Simulation summary

formula & system & method & remark & initial-state O 1s binding-energy shift (relative to its element's mean in the defect-free film) [eV] & initial-state O 1s binding-energy shift (relative to the same atom without the defect) [eV] \\
\hline
amorphous InGaZnO4 of low density (5.24 g/cm³) & O atom (bonded to 2 In, 1 Ga and 1 Zn; 3.69 Å from the defect) at interstitial H (charge +1; as a hydroxyl; nearest metals In at 2.6 Å, In at 2.7 Å, Ga at 3.0 Å, Ga at 3.1 Å and Zn at 3.1 Å) & r2SCAN meta-GGA & not checked against measurements; a learned potential made the glass; without the cell's charged background, about 0.2 eV higher per unit of positive charge; with the core hole its sign may differ & 0.50 & 0.29 \\